{"formula": "silicon (Si)", "case": "substitutional iron impurity, charge 0, spin 2, about Cs symmetry, nucleus: Si with 3 Si at 2.34 to 2.35 Å and 1 Fe at 2.39 Å, 2.39 Å from the atom with the most spin", "xc": "DD-PBE0 on HSE06 geometries", "remark": "the isotropic part lacks core polarization", "isotropic ²⁹Si hyperfine coupling a [MHz]": -9.12, "axial ²⁹Si hyperfine coupling b (A∥ = a + 2b) [MHz]": -4.19}
{"formula": "4H-SiC", "sg": "P63mc", "case": "Cl on C's site, 4H polytype, charge +2, spin 1/2, on the hexagonal site of C, about Cs symmetry, nucleus: Si with 4 C at 1.87 to 1.90 Å, 3.15 Å from the atom with the most spin, mean of 2 alike", "xc": "PBEsol on HSE06 geometries", "remark": "the isotropic part lacks core polarization", "isotropic ²⁹Si hyperfine coupling a [MHz]": -23.8, "axial ²⁹Si hyperfine coupling b (A∥ = a + 2b) [MHz]": -1.40}